Computed values

We ran DFT (r2SCAN) on monoclinic ordered NiGe0.25Si0.75 (space group Pm, no. 6) and found that its enthalpy of formation is -0.41 eV atom⁻¹.

When triclinic Al7GaMn3SrTe16 (space group P1, no. 1) is calculated with hybrid DFT (HSE06), the enthalpy of formation is -0.66 eV atom⁻¹.

We ran r2SCANh on GdHf16Ta(CN2)9N18 (space group P3m1) and found that its enthalpy of formation is -1.27 eV atom⁻¹.

In the lab, Y2S3 (P21/m) shows a formation enthalpy of -1180 kJ/mol (298 K). We ran DFT (r2SCAN) on Y2S3 (space group Pnma) and found that its enthalpy of formation is -2.39 eV atom⁻¹.

When cubic AgGaMg6Se8 (space group F-43m, no. 216) is calculated with DFT (r2SCAN), the enthalpy of formation is -1.18 eV atom⁻¹.

When Li4HfZrO6 (space group C2) is calculated with hybrid DFT (HSE06), the enthalpy of formation is -2.86 eV atom⁻¹.

We ran DFT (r2SCAN) on monoclinic CoNi4Sc2Sn5Zr3 (space group C2, no. 5) and found that its enthalpy of formation is -0.64 eV atom⁻¹.

When rhombohedral Hf2Li6N8SrZr2 (space group R-3m, no. 166) is calculated with DFT (r2SCAN), the enthalpy of formation is -1.39 eV atom⁻¹.

When monoclinic As7Bi23MoSbTe24 (space group Cm, no. 8) is calculated with r2SCAN+rVV10, the enthalpy of formation is -0.12 eV atom⁻¹.

We ran r2SCAN+rVV10 on Mg2In4Te5 (space group P-6m2) and found that its enthalpy of formation is -0.54 eV atom⁻¹.

We ran r2SCAN+U on monoclinic Ba7BiCu4Ir4O24 (space group Pc, no. 7) and found that its enthalpy of formation is -1.78 eV atom⁻¹.

When monoclinic Ag2Se4SiZn (space group Pc, no. 7) is calculated with r2SCAN+rVV10, the enthalpy of formation is -0.45 eV atom⁻¹.

When monoclinic ordered Sn0.5Ge0.5O2 (space group P2/c, no. 13) is calculated with DFT (r2SCAN), the enthalpy of formation is -1.80 eV atom⁻¹.

We ran hybrid DFT (HSE06) on hexagonal ordered BeSe0.75S0.25 (space group P63mc, no. 186) and found that its enthalpy of formation is -0.99 eV atom⁻¹.

When TiHgInB (space group P-3m1) is calculated with DFT (r2SCAN), the enthalpy of formation is -0.43 eV atom⁻¹.

When Al2O3 (rhombohedral, R-3c) is measured, the formation enthalpy is -1675.7 kJ/mol, or -3.4735 eV/atom (298 K). We ran DFT (r2SCAN) on orthorhombic Al2O3 (space group Pbcn, no. 60) and found that its enthalpy of formation is -3.21 eV atom⁻¹.

We ran DFT (r2SCAN) on tetragonal Co4Si4Zr3 (space group I4/mmm, no. 139) and found that its enthalpy of formation is -0.77 eV atom⁻¹.

When Ga9Al7O24 (space group P1) is calculated with DFT (r2SCAN), the enthalpy of formation is -2.59 eV atom⁻¹.

When orthorhombic Cu35Ge4Ni (space group Pmm2, no. 25) is calculated with DFT-PBEsol, the enthalpy of formation is -0.01 eV atom⁻¹.

We ran DFT (r2SCAN) on monoclinic B4Nb3OsTiW (space group Pm, no. 6) and found that its enthalpy of formation is -0.72 eV atom⁻¹.

We ran r2SCAN+rVV10 on rhombohedral Br2Ga2GeSe2 (space group R-3m, no. 166) and found that its enthalpy of formation is -0.61 eV atom⁻¹.

When hexagonal Mg4Zr5 (space group P63mc, no. 186) is calculated with DFT (r2SCAN), the enthalpy of formation is 0.03 eV atom⁻¹.

When Ca2Ni3O8 (space group R-3m) is calculated with r2SCAN+U+rVV10, the enthalpy of formation is -1.55 eV atom⁻¹.

We ran DFT (r2SCAN) on Ti10Ge3Si3 (space group P-62m) and found that its enthalpy of formation is -0.77 eV atom⁻¹.

When NaNi2Ge2 (space group I-42m) is calculated with DFT (r2SCAN), the enthalpy of formation is -0.18 eV atom⁻¹.

We ran r2SCAN+rVV10 on rhombohedral ordered Ba0.75Sr0.25O2 (space group R-3, no. 148) and found that its enthalpy of formation is -1.99 eV atom⁻¹.

Experimentally, As2Zn3 (phase not stated) has a formation enthalpy of -0.278 eV/atom (298 K). We ran r2SCAN+rVV10 on trigonal As2Zn3 (space group P-3m1, no. 164) and found that its enthalpy of formation is -0.11 eV atom⁻¹.

When tetragonal HHfSeTi (space group P4/nmm, no. 129) is calculated with r2SCAN+rVV10, the enthalpy of formation is -0.84 eV atom⁻¹.

When orthorhombic Co5Eu (space group Cmcm, no. 63) is calculated with DFT (r2SCAN), the enthalpy of formation is 0.06 eV atom⁻¹.

We ran DFT (r2SCAN) on tetragonal AlAu2ReSi (space group P4/nmm, no. 129) and found that its enthalpy of formation is -0.34 eV atom⁻¹.

When orthorhombic AsFr3Se3W (space group Pnma, no. 62) is calculated with DFT (r2SCAN), the enthalpy of formation is -0.94 eV atom⁻¹.

We ran r2SCAN+rVV10 on Mg10Sb2Te7 (space group R-3m) and found that its enthalpy of formation is -0.84 eV atom⁻¹.